According to DFT-PBEsol, PdNa₂O₂ [R-3m] has a formation energy per atom of -0.7 eV per atom.
At the DFT-r2SCAN level, VNi₂AgS₄ [P-42m] shows a formation energy per atom of -0.7 eV per atom.